## product complex of the gas-phase protolysis Pt(CH3)3Cp + HI → Pt(CH3)3I + CpH, multiplicity: singlet
ωB97X-D3(BJ) results
d(H–C) for the bond formed by the reaction: 1.10 Å
Mayer bond order for the hydrogen–carbon bond established in the course of the reaction: 0.92